## orthorhombic NbCaO3 (Pnma)
r²SCAN results
reflectance dip wavelength: 520 nm
reflectance at the local minimum of the reflection spectrum: 1 %